{"formula": "LaZrTe3 (100) surface", "sg": "C2/m", "case": "film 12.6 angstroms in thickness", "xc": "r²SCAN", "mean density of states in a window of roughly ±0.2 eV centred on EF [states/eV per atom]": 0.648}
{"formula": "CaLa", "sg": "P4/nmm", "xc": "MS-B86bl", "mean density of states in a window of roughly ±0.2 eV centred on EF [states/eV per atom]": 1.295}
{"formula": "MgScCu2 (110) surface", "sg": "Fm-3m", "case": "film 8.9 angstroms in thickness", "xc": "GGA-PBEsol", "mean density of states in a window of roughly ±0.2 eV centred on EF [states/eV per atom]": 0.755}
{"formula": "WAl", "sg": "Fd-3m", "xc": "DFT-LDA", "mean density of states in a window of roughly ±0.2 eV centred on EF [states/eV per atom]": 0.255, "⟨vF⟩ [10⁵ m/s]": 4.203}
{"formula": "Ca2VO4", "case": "(010) film, slab thickness of about 14 Å, indexed in the ordered cell, Ca atoms nearest the surface replaced with Pb", "xc": "BEEF-vdW", "mean density of states in a window of roughly ±0.2 eV centred on EF [states/eV per atom]": 0.244, "DOS spin polarization near EF [%]": 87.81, "highest spin moment of any atom [Bohr magnetons]": 0.950}
{"formula": "BaCu2Al", "sg": "R-3m", "case": "(11-20) surface, 12.8 Å film", "xc": "GGA-PBEsol", "remark": "doubtful", "mean density of states in a window of roughly ±0.2 eV centred on EF [states/eV per atom]": 0.765}
{"formula": "double perovskite Sr2FeReO6 (100) surface", "sg": "I4/m", "case": "film 8.3 angstroms in thickness", "xc": "GGA-PBEsol", "remark": "doubtful", "mean density of states in a window of roughly ±0.2 eV centred on EF [states/eV per atom]": 0.294, "DOS spin polarization near EF [%]": -96.69, "highest spin moment of any atom [Bohr magnetons]": 3.139}
{"formula": "As3Se4", "sg": "R-3m", "case": "sheet, 2-layer", "xc": "HISS", "remark": "doubtful", "mean density of states in a window of roughly ±0.2 eV centred on EF [states/eV per atom]": 0.346}
{"formula": "Pd2Ga2Al", "case": "(10-10) film, slab thickness of about 11 Å, indexed in the ordered cell, Ga atoms nearest the surface replaced with Sn", "xc": "HSE", "mean density of states in a window of roughly ±0.2 eV centred on EF [states/eV per atom]": 0.342}
{"formula": "Ta2Mo2C3", "sg": "C2/m", "case": "(010) surface, 7.7 Å film", "xc": "r²SCAN", "mean density of states in a window of roughly ±0.2 eV centred on EF [states/eV per atom]": 0.494}
{"formula": "HfPdAgAl (110) surface", "sg": "F-43m", "case": "film 6.8 angstroms in thickness", "xc": "rev-vdW-DF2", "remark": "doubtful", "mean density of states in a window of roughly ±0.2 eV centred on EF [states/eV per atom]": 0.772}
{"formula": "ZrAuCu", "sg": "P-6m2", "xc": "r²SCAN+SOC", "mean density of states in a window of roughly ±0.2 eV centred on EF [states/eV per atom]": 0.574, "⟨vF⟩ [10⁵ m/s]": 4.625}
{"formula": "PdAu2Sn2 (001) surface", "sg": "C2/c", "case": "film 6.6 angstroms in thickness", "xc": "HSE", "remark": "doubtful", "mean density of states in a window of roughly ±0.2 eV centred on EF [states/eV per atom]": 0.300}
{"formula": "Ba2Cu3O5 (100) surface", "sg": "Cmmm", "case": "film 7.9 angstroms in thickness", "xc": "DFT-LDA", "mean density of states in a window of roughly ±0.2 eV centred on EF [states/eV per atom]": 0.803}
{"formula": "Y4ScAs5 (001) surface", "sg": "I4/m", "case": "film 8.5 angstroms in thickness", "xc": "HSE", "mean density of states in a window of roughly ±0.2 eV centred on EF [states/eV per atom]": 0.020}
{"formula": "Rh2Ni3 (001) surface", "sg": "Immm", "case": "film 12.8 angstroms in thickness", "xc": "SOGGA", "mean density of states in a window of roughly ±0.2 eV centred on EF [states/eV per atom]": 1.843, "DOS spin polarization near EF [%]": -32.64, "highest spin moment of any atom [Bohr magnetons]": 0.768}
{"formula": "Sc6SiS5 (010) surface", "sg": "C2/m", "case": "film 5.5 angstroms in thickness", "xc": "HSE", "mean density of states in a window of roughly ±0.2 eV centred on EF [states/eV per atom]": 0.278}
{"formula": "PrRu2P2", "sg": "I4/mmm", "xc": "GGA-PBEsol", "mean density of states in a window of roughly ±0.2 eV centred on EF [states/eV per atom]": 1.210, "DOS spin polarization near EF [%]": 61.90, "highest spin moment of any atom [Bohr magnetons]": 1.928}
{"formula": "Ni2GaP (010) surface", "sg": "P2_1/c", "case": "film 8.4 angstroms in thickness", "xc": "r²SCAN+rVV10", "mean density of states in a window of roughly ±0.2 eV centred on EF [states/eV per atom]": 0.545}
{"formula": "Mg2Zn3Ga4 (110) surface", "sg": "Fmmm", "case": "film 6.6 angstroms in thickness", "xc": "BEEF-vdW", "remark": "doubtful: the cells may differ in a second way, such as a distortion that only some of them made, so their differences needn't come from the stated change", "mean density of states in a window of roughly ±0.2 eV centred on EF [states/eV per atom]": 0.341}
{"formula": "V5Cr4", "sg": "I4/mmm", "xc": "GGA-PBEsol", "mean density of states in a window of roughly ±0.2 eV centred on EF [states/eV per atom]": 0.955, "modulus of rigidity (Hill average) [GPa]": 55.10, "aggregate Young's modulus Y (VRH) [GPa]": 153.2, "elastic stiffness coefficient c11 [GPa]": 384.6, "elastic stiffness coefficient c12 [GPa]": 162.3, "elastic stiffness coefficient c13 [GPa]": 147.8}
{"formula": "Hf2ZrRhAu2Al3", "sg": "Amm2", "case": "(010) surface, 5.8 Å film", "xc": "r²SCAN+SOC", "mean density of states in a window of roughly ±0.2 eV centred on EF [states/eV per atom]": 0.695}
{"formula": "Pu2Rh2In", "sg": "P4/mbm", "xc": "r²SCAN", "mean density of states in a window of roughly ±0.2 eV centred on EF [states/eV per atom]": 1.230, "DOS spin polarization near EF [%]": 65.84, "highest spin moment of any atom [Bohr magnetons]": 4.672}
{"formula": "Sc5TiIn6", "sg": "Immm", "case": "(001) surface, 6.6 Å film", "xc": "SOGGA", "mean density of states in a window of roughly ±0.2 eV centred on EF [states/eV per atom]": 1.131, "DOS spin polarization near EF [%]": 13.09, "highest spin moment of any atom [Bohr magnetons]": 0.932}